Calculated properties

Q: What does DFT-r2SCAN give for ZnMg$_{5}$STe$_{5}$ (P3m1, no. 156)?
A: The ΔE$_{f}$ is -1.04 eV/atom.

Q: What does GAM give for Cu$_{4}$Zr$_{3}$Sc (I4/mmm, no. 139) (I4/mmm ordering, 50% unlike pairs) (remark: doubtful: it includes the strain energy of another functional's geometry)?
A: The ΔE$_{f}$ is -0.01 eV/atom.

Q: What does optB88-vdW give for LuB$_{2}$C$_{2}$ (P4/mbm, no. 127) (remark: doubtful: it includes the strain energy of another functional's geometry)?
A: The ΔE$_{f}$ is -0.50 eV/atom.

Q: What does PET-OMat-S (machine-learned potential) give for Hg$_{5}$SnSeTe$_{5}$ (Pm, no. 6)?
A: The ΔE$_{f}$ is -0.09 eV/atom.